| formula | system | theory | remark | cross section at the 1st of 4 maxima in the O K-edge NEXAFS spectrum [Mb] | maximum cross-section σ_max of O K-edge absorption peak 2 of 4 [Mb] | σ_peak (O K-edge XAS, peak 3 of 4) [Mb] | peak absorption cross section σ_peak at the oxygen K edge (4th peak out of 4) [Mb] |
|---|---|---|---|---|---|---|---|
| amorphous In-Zn mixed oxide with a molar In-to-Zn ratio of 1:3 | O atom (neighbours Zn at 1.90 Å (which has 4 O), Zn at 1.98 Å (4 O), Zn at 2.04 Å (4 O), Zn at 2.05 Å (5 O)), no defects, quench #5, broadening = 1 eV, energy calibrated to expt. ZnO peak | LAK with a full core hole on r²SCAN geometries | not checked against measurements; a learned potential made the glass | 1.08 | 0.55 | 0.48 | 0.43 |
| low-density a-InGaZnO₄ (ρ = 5.24 g/cm³) | O atom (neighbours Ga at 1.85 Å (which has 4 O), Zn at 1.93 Å (4 O), In at 2.17 Å (6 O); 3.27 Å from the defect) at an O vacancy (charge 0; the missing O was bonded to 1 Ga and 2 Zn; nearest metals Ga at 1.6 Å, Zn at 1.7 Å, Zn at 2.1 Å, Zn at 2.9 Å and Ga at 3.0 Å), spectral broadening 1 eV, measured ZnO peak used as the energy calibration standard | LAK with a full core hole on r²SCAN geometries | not checked against measurements; a learned potential made the glass; includes a lasting rearrangement of the glass | 0.84 | 1.01 | 0.37 | 0.39 |